First-principles data

formula	symmetry	case	method	remark	result
titanium ruthenium silicide TiRuSi	Pnma, orthorhombic	(100) surface plane, d_slab = 9.0 Å	MS0	-	N(E) within ~0.2 eV of EF 0.677 states/eV per atom
tantalum ruthenium germanide TaRu2Ge	-	(100) surface slab, approximately 8 Å thick, indexed in the ordered unit cell, with Cu on the outermost Ru sites	r²SCAN	-	N(E) within ~0.2 eV of EF 0.561 states/eV per atom
Sn2Si3C4Ge	Imm2	(010) surface, 6.9 Å film	mBEEF	-	N(E) within ~0.2 eV of EF 0.175 states/eV per atom
intermetallic Mg2Pd3Sn	P-3m1, trigonal	-	r²SCAN	-	N(E) within ~0.2 eV of EF 0.329 states/eV per atom
lanthanum copper gallium germanide LaCu2GaGe	P4/nmm, tetragonal	-	mBEEF	-	N(E) within ~0.2 eV of EF 0.410 states/eV per atom
intermetallic Ta3Al	Cmcm, orthorhombic	(010) surface plane, d_slab = 4.7 Å	GGA-PBEsol	-	N(E) within ~0.2 eV of EF 1.056 states/eV per atom
YTi2Co2	I4/mmm	-	DFT-LDA	-	N(E) within ~0.2 eV of EF 0.854 states/eV per atom
Zr3SnN	Cmcm	(100) surface, 6.9 Å film	DFT-LDA	-	N(E) within ~0.2 eV of EF 0.884 states/eV per atom
intermetallic Y4AgZn	P4/mmm, tetragonal	(101) surface plane, d_slab = 10.2 Å	r²SCAN	-	N(E) within ~0.2 eV of EF 1.333 states/eV per atom
Rh5Ge2Si	Pbam, orthorhombic	(100) surface plane, d_slab = 13.4 Å	EV93	-	N(E) within ~0.2 eV of EF 0.654 states/eV per atom
CaMnAsH	P4/nmm, tetragonal	(100) surface plane, d_slab = 7.6 Å	r²SCAN	-	N(E) within ~0.2 eV of EF 0.255 states/eV per atom; spin polarisation near the Fermi level -15.88 %; highest spin moment of any atom 4.232 μ_B
intermetallic TiNbAl	P63/mmc, hexagonal	(10-10) surface plane, d_slab = 7.9 Å	r²SCAN	doubtful	N(E) within ~0.2 eV of EF 0.907 states/eV per atom